Calculated properties

Sc$_3$Ir$_6$Al$_2$Ga$_{19}$ (No. 1), middle pair by hybrid DFT (HSE06) -> average DOS within approximately ±0.4 eV of the Fermi level 0.353 states/eV per atom
ordered In$_{0.8}$Al$_{0.2}$P$_{0.6}$Sb$_{0.4}$ (No. 119) by hybrid DFT (HSE06) -> calculated direct gap E$_g$,dir 0.906 eV
La$_6$PSb$_5$ (No. 12) by vdW-DF2 -> average DOS within approximately ±0.4 eV of the Fermi level 0.191 states/eV per atom
YAl6 (P4/nbm), Sr substituting for Y, 1 in 4 by DFT-PBEsol -> ΔE$_{sub}$ 0.9 eV